Crystal; System; Method; Remark; Result
a free-standing (11-20) film of 10 cation layers cut from wurtzite (P63mc) GaN; in-plane lattice relaxed, with areas as cut, bare; r2SCAN+rVV10; not checked against measurements; "effective coordination number in cation layer 1 (counted from the surface, mean of both faces) 3.0; effective coordination number in cation layer 2 (counted from the surface, mean of both faces) 4.0; effective coordination number in cation layer 3 (counted from the surface, mean of both faces) 4.0; effective coordination number in cation layer 4 (counted from the surface, mean of both faces) 4.0; effective coordination number in cation layer 5 (counted from the surface, mean of both faces) 4.0"
T-phase (P42/nmc) HfO2 (100) film with 8 layers of metal ions and vacuum on both sides; top and bottom surfaces each with 3 additional O bonded as peroxide per 37 Å² in-plane cell, indices in the 3.6 × 3.6 × 5.2 Å basis; r2SCAN+rVV10; "not checked against measurements; it may have no barrier to the lower form; only metastable"; "effective coordination number in cation layer 1 (counted from the face with the higher vacuum level) 6.8; effective coordination number in cation layer 2 (counted from the face with the higher vacuum level) 7.2; effective coordination number in cation layer 3 (counted from the face with the higher vacuum level) 6.8; effective coordination number in cation layer 4 (counted from the face with the higher vacuum level) 6.9; effective coordination number in cation layer 5 (counted from the face with the higher vacuum level) 6.8; effective coordination number in cation layer 6 (counted from the face with the higher vacuum level) 7.3"
free-standing θ-Al2O3(-201) slab (C2/m) with 2 cation layers; indexing cell: 11.8 × 2.9 × 5.6 Å, adsorbates: none; r2SCAN+rVV10; "not checked against measurements; the film left that phase as it relaxed, and what it became depends on the search"; "effective coordination number in cation layer 1 (counted from the face with the higher vacuum level) 4.2; effective coordination number in cation layer 2 (counted from the face with the higher vacuum level) 4.5"
a free-standing (-111) film of 5 cation layers cut from monoclinic (P21/c) ZrO2; at +3% biaxial strain, bare; r2SCAN+rVV10; not checked against measurements; "effective coordination number in cation layer 1 (counted from the surface, mean of both faces) 5.5; effective coordination number in cation layer 2 (counted from the surface, mean of both faces) 6.5; effective coordination number in cation layer 3 (counted from the surface, mean of both faces) 6.5"
slab model of the orthorhombic Pca21 Hf0.5Zr0.5O2 (110) surface (free-standing, 8 cation layers); polar c axis, layer-by-layer Hf/Zr ordering, 2 adsorbed H2O per face per 37 Å² surface unit cell; r2SCAN+rVV10; "not checked against measurements; sensitive to the arrangement of H"; "effective coordination number in cation layer 1 (counted from the face with the higher vacuum level) 6.1; effective coordination number in cation layer 2 (counted from the face with the higher vacuum level) 6.6; effective coordination number in cation layer 3 (counted from the face with the higher vacuum level) 6.8; effective coordination number in cation layer 4 (counted from the face with the higher vacuum level) 6.7; effective coordination number in cation layer 5 (counted from the face with the higher vacuum level) 6.7; effective coordination number in cation layer 6 (counted from the face with the higher vacuum level) 6.8"
isolated MgO(100) slab of 5 cation planes built from the B1 (Fm-3m) phase; pristine surface; r2SCAN+rVV10; not checked against measurements; "effective coordination number in cation layer 1 (counted from the surface, mean of both faces) 5.0; effective coordination number in cation layer 2 (counted from the surface, mean of both faces) 6.0; effective coordination number in cation layer 3 (counted from the surface, mean of both faces) 6.0"
a free-standing (100) film of 8 cation layers cut from anatase (I41/amd) TiO2; 2×1 cell, with 4 HCl taken up on each face per 72 Å² cell; r2SCAN+rVV10; not checked against measurements; "effective coordination number in cation layer 1 (counted from the surface, mean of both faces) 5.6; effective coordination number in cation layer 2 (counted from the surface, mean of both faces) 5.8; effective coordination number in cation layer 3 (counted from the surface, mean of both faces) 5.9; effective coordination number in cation layer 4 (counted from the surface, mean of both faces) 5.9"
isolated AlN(10-10) slab of 6 cation planes built from the P6_3mc wurtzite phase; 2 adsorbed HCl per face in a 2×1 cell (31 Å²); r2SCAN+rVV10; not checked against measurements; "effective coordination number in cation layer 1 (counted from the surface, mean of both faces) 3.9; effective coordination number in cation layer 2 (counted from the surface, mean of both faces) 4.0; effective coordination number in cation layer 3 (counted from the surface, mean of both faces) 4.0"
a free-standing (110) film of 5 cation layers cut from rock salt (Fm-3m) ZnO; bare; r2SCAN+rVV10; not checked against measurements; "effective coordination number in cation layer 1 (counted from the surface, mean of both faces) 3.9; effective coordination number in cation layer 2 (counted from the surface, mean of both faces) 5.8; effective coordination number in cation layer 3 (counted from the surface, mean of both faces) 6.0"
free-standing (10-11) film of 8 cation layers cut from hexagonal (P-3m1) La2O3; indexing cell: 3.9 × 3.9 × 6.1 Å, adsorbates: none; r2SCAN+rVV10; not checked against measurements; "effective coordination number in cation layer 1 (counted from the surface, mean of both faces) 4.8; effective coordination number in cation layer 2 (counted from the surface, mean of both faces) 6.4; effective coordination number in cation layer 3 (counted from the surface, mean of both faces) 5.7; effective coordination number in cation layer 4 (counted from the surface, mean of both faces) 6.0"
free-standing (101)-cut membrane of rutile-structured GeO2 (P42/mnm) comprising 6 cationic layers; under -2% biaxial strain, clean surfaces; r2SCAN+rVV10; not checked against measurements; "effective coordination number in cation layer 1 (counted from the surface, mean of both faces) 4.7; effective coordination number in cation layer 2 (counted from the surface, mean of both faces) 5.9; effective coordination number in cation layer 3 (counted from the surface, mean of both faces) 6.0"
free-standing α-Ga2O3(0001) slab (corundum, R-3c) with 6 cation layers; top and bottom surfaces each with 1 HF added per 22 Å², Miller indices of the 5.0 × 5.0 × 13.4 Å cell; r2SCAN+rVV10; not checked against measurements; "effective coordination number in cation layer 1 (counted from the surface, mean of both faces) 4.8; effective coordination number in cation layer 2 (counted from the surface, mean of both faces) 5.7; effective coordination number in cation layer 3 (counted from the surface, mean of both faces) 5.7"